Calculated properties

With PET-OMat-S (machine-learned potential), we obtain for In2PSb (space group Cm) a bulk elastic modulus of 45 GPa.
Calculations on the (001) surface of LaZr8 (space group I4/mmm) (6.8 Å film) with DFT-PBEsol yield a workfunction of 3.54 eV.
With DFT-HSE06, we obtain for double perovskite lanthanum zinc titanate a separation of the closest pair of atoms of 1.947 angstrom.
Calculations on a substitutional copper impurity at the cadmium site (CuCd) (site 2 of 2) in ordered Cd₀.₄Zn₀.₆Te (space group Cm) (site fraction 1/6) with DFT-r2SCAN yield an a-axis length of 14.68 angstrom, a unit-cell edge length b of 4.381 angstrom, a lattice parameter c of 10.81 angstrom, an average bond length at the dopant site (4 nearest neighbors) of 2.586 angstrom and an atomic volume change ΔΩ/Ω_0 of -2.347 %.
Calculations on a substitutional tungsten impurity at the iron site (WFe) in Co₂FeSi (space group Fm-3m) (site fraction 1/8) with DFT (LDA) yield an average DOS within approximately ±0.4 eV of the Fermi level of 1.222 states/eV per atom, a total magnetization of the cell of 36.79 Bohr magnetons and a maximum local spin moment of 2.576 Bohr magnetons.
Calculations on a substitutional platinum impurity at the palladium site (PtPd) (8-fold site) in CuIn₃Pd₄ (space group P4/mmm) (site fraction 1/16) with DFT-r2SCAN yield an average DOS within approximately ±0.4 eV of the Fermi level of 0.314 states/eV per atom.
With r2SCAN+SOC, we obtain for the neutral hydrogen interstitial (Hᵢ) in Al₂CuNiPt₂ (space group R3m) (24-atom supercell, elemental reference states) (remark: doubtful: it includes the strain energy of another functional's geometry) an energy of formation of 0.13 eV.
Calculations on Fe3Co2Ni3 (space group P4mm) with DFT-PBEsol yield a net magnetic moment μ of 1.54 μB per atom.
Calculations on a neutral Ir vacancy in MgScIrPt (space group P4mm) (32-atom cell, from the pure elements) with SCAN (remark: doubtful: it includes the strain energy of another functional's geometry) yield an energy of formation of 1.85 eV.
Calculations on a slab cut parallel to the (100) plane of BaGe₃Pd (thickness ≈ 9 Å, Pt substituted for the outermost Pd) with DFT-r2SCAN (remark: doubtful) yield an average DOS within approximately ±0.2 eV of the Fermi level of 0.385 states/eV per atom.
With r2SCAN+rVV10, we obtain for La2NiSb (space group Pnma) an average DOS within approximately ±0.4 eV of the Fermi level of 0.732 states/eV per atom.
With mBEEF, we obtain for a substitutional rhenium impurity at the nickel site (ReNi) in Ba₃NiO₄ (space group R-3c) (site fraction 1/4) a total magnetization of the cell of 7 Bohr magnetons and a maximum local spin moment of 1.394 Bohr magnetons.
Calculations on Ta substituting for Pb in PbO2 (space group Pnma) (1 in 8) with DFT-PBEsol yield a ΔE_sub of -7.18 eV.
With DFT-PBEsol, we obtain for AlAs₄S₁₆Sc₃ (space group I-4) (remark: doubtful) a direction-averaged optical dielectric constant of 6.729 and a directionally averaged long-wavelength refractive index of 2.594.
Calculations on the (010) surface of NpPt (space group Cmcm) (10.3 Å film) with DFT (LDA) yield an average DOS within approximately ±0.2 eV of the Fermi level of 4.037 states/eV per atom, a spin polarization around the Fermi energy of 83.69 % and a maximum local spin moment of 3.565 Bohr magnetons.
Calculations on a substitutional tin impurity at the scandium site (SnSc) in MoO₁₂Sc₆ (space group R-3) (site fraction 1/18) with DSH (remark: doubtful) yield a calculated largest gap near E_F of 2.826 eV.
With DFT-PBEsol, we obtain for ordered Zn₀.₃₇₅Cd₀.₆₂₅Te (space group P1) a m_e* of 0.12 m₀.
With TM, we obtain for a substitutional cobalt impurity at the iridium site (CoIr) in Ir₃Ru (space group P6₃/mmc) (site fraction 1/18) (remark: doubtful: it includes the strain energy of another functional's geometry) a ΔE_sub of 0.09 eV.
With DFT-r2SCAN, we obtain for La₂RuZn₄(100) (space group P4/nmm) (3.5 Å slab) a surface energy σ of 1.18 J m-2.
With DFT-r2SCAN, we obtain for Fe₄MgSn₆(100) (space group I-42m) (9.8 Å slab) a surface energy σ of 0.75 J m-2.
Calculations on S substituting for Se in Rb2SeCl6 (space group Fm-3m) (1 in 4) with DFT-HSE06 yield a calculated largest gap near E_F of 3.044 eV and a calculated occupied-unoccupied gap of 3.044 eV.
Calculations on Cr₅V₃ (space group P4/mmm) with DFT-PBEsol yield a frequency of the lowest Γ-point optical mode (negative values denote imaginary frequencies) of 86.03 cm^-1.
Calculations on Ge₆Ni₆Y(10-11) (space group P6/mmm) (3.8 Å slab) with DFT-r2SCAN yield an average DOS within approximately ±0.2 eV of the Fermi level of 0.563 states/eV per atom.
With DFT (LDA), we obtain for CoITe (space group P2₁/m) (remark: doubtful: it includes the strain energy of another functional's geometry) an E_f of -0.33 eV/atom.